First-principles data

Compound & Space group & System & Theory & Remark & Result \\
\hline
Au₂BaF₁₂ & P-4m2, tetragonal & - & N12-SX & - & calculated band gap 4.3 eV \\
PtHfSr₂O₆ & C2/m, monoclinic & under 10 GPa pressure & SOGGA & doubtful & mean electron mass 0.48 m_e \\
Zn₃HgCdSe₅ & R3m, rhombohedral & - & r²SCAN & - & energy of formation -0.7 eV/atom \\
NaKFrSb & P-3m1, trigonal & - & B1WC & - & calculated smallest direct gap 0.985 eV \\